{"formula": "tetragonal CsAuCl3 perovskite", "sg": "I4/mmm", "case": "+2.4% uniaxial strain along [001]", "xc": "HSE06@PBE", "calculated band gap [eV]": 1.14}
{"formula": "aluminum niobate", "sg": "P2_1", "xc": "hybrid DFT (HSE06)", "calculated band gap [eV]": 4.07}